DFT results

- Y4Sc in I4/mmm: r2SCAN mean atomic volume 31.6 Å^3/atom
- Ti3O5 in C2/m: r2SCAN+U hole band mass in a direction inclined at 2° to [001] 1.4 m_e, hole effective mass at 2° from the normal to the bc plane 9.1 m_e, effective hole mass parallel to b 13 m_e
- Sr2AgSn3 in Cm: r2SCAN shear modulus of elasticity 13.4 GPa, E 36.4 GPa, transverse contraction ratio 0.36, crystal density 6.10 g/cm3, bulk modulus B 43.4 GPa, universal anisotropy 4.2
- Sn4As3Se in C2/m: r2SCAN+rVV10 total DOS at the Fermi energy calculated with SOC 0.46 per eV per atom
- Ca6SiBi2 in P-62m: r2SCAN+rVV10 theoretical total gap width in the non-metallic spin channel 1.15 eV
- sanbornite (BaSi2O5): r2SCAN m_h* along c 5.9 m_e, effective hole mass parallel to b 9.0 m_e, a-axis hole effective mass 9.4 m_e
- Li3CaCuN2 in Imma: r2SCAN shifted to the HSE06 gap theoretical absorption onset energy minus bandgap 0.19 eV, photon energy hν at the 10 per micron onset of direct absorption 1.49 eV, 589 nm absorption coefficient due to k-conserving transitions 9.0 per μm, ideal solar cell efficiency for a 0.5 μm thick absorber with direct absorption only 26.4 %
- Sr2ScGeS5 in Cmc21: r2SCAN mean atoms-in-molecules (AIM) charge on Sr 1.56 e, mean atoms-in-molecules (AIM) charge on Sc 1.87 e, mean atoms-in-molecules (AIM) charge on Ge 1.10 e, mean atoms-in-molecules (AIM) charge on S -1.22 e
- Ti4GeAs7 in Pm: r2SCAN shear modulus of elasticity 81.4 GPa, E 199 GPa, transverse contraction ratio 0.22, crystal density 6.51 g/cm3, bulk modulus B 118 GPa, universal anisotropy 0.09
- Sc6Ir5Ga in Immm: r2SCAN mean atoms-in-molecules (AIM) charge on Sc 1.61 e, mean atoms-in-molecules (AIM) charge on Ir -1.80 e, mean atoms-in-molecules (AIM) charge on Ga -0.70 e
- ScW2Mo3 in P4/mmm: r2SCAN Sc 3d orbital occupancy per atom 1.9, barycentre of the filled part of the Sc 3d band referenced to the Fermi energy -1.22 eV, W 5d orbital occupancy per atom 4.8, barycentre of the filled part of the W 5d band referenced to the Fermi energy -2.73 eV, Mo 4d orbital occupancy per atom 5.3, barycentre of the filled part of the Mo 4d band referenced to the Fermi energy -2.23 eV
- BaB2S4 in P21/c: r2SCAN mean Bader atomic volume of barium 26.9 Å^3, mean Bader atomic volume of boron 3.7 Å^3, mean Bader atomic volume of sulfur 27.0 Å^3
- MnGa2SeS3 in P1: r2SCAN hull distance 3 meV per atom, cohesive energy per atom 3.78 eV per atom, crystal density 3.86 g/cm3
- ordered InAs0.25P0.75 in P-43m: GW (G0W0@r2SCAN) theoretical band-gap energy 1.14 eV
- Ga3Am(BO3)4 in C2: r2SCAN magnetic moment per atom 0.30 μB/atom
- C10H10N4O6Zn in P21/c: r2SCAN+rVV10 mean Bader atomic volume of zinc 9.1 Å^3, mean Bader atomic volume of carbon 8.7 Å^3, mean Bader atomic volume of oxygen 15.9 Å^3, mean Bader atomic volume of nitrogen 12.0 Å^3, mean Bader atomic volume of hydrogen 3.9 Å^3
- Y2Rh5SnB2 in P4/mbm: r2SCAN ρλ along the worst axis 132 ×10⁻¹⁶ Ω m²
- PrO(NO3) in Aem2: r2SCAN+rVV10 in-plane conduction-band effective mass 2.8 m_e, density of states effective mass for electrons 3.3 m_e, conduction band effective density of states N_c at room temperature 1.5e+20 per cm³, spacing of the two lowest CBs 0.02 eV, hole mass 3.8 m_e, in-plane hole effective mass 2.6 m_e
- SrAuIn4 in Pmma: r2SCAN ρλ along the worst axis 18.9 ×10⁻¹⁶ Ω m²
- Mg4Bi in I4/m: r2SCAN Fermi-level density of states 0.33 per eV per atom
- MgIn5S8 in F-43m: r2SCAN L* 48, a* (CIELAB colour) -2, CIE b* -9, CIELAB chroma C* 9
- CeMn4Al8 in I4/mmm: r2SCAN formation energy -0.35 eV per atom
- Sr3OTe2 in C2/c: r2SCAN+rVV10 bulk modulus B_0 39 GPa
- CsTlGa2Cl8 in R-3: r2SCAN+rVV10 mean atomic volume 30.3 Å^3/atom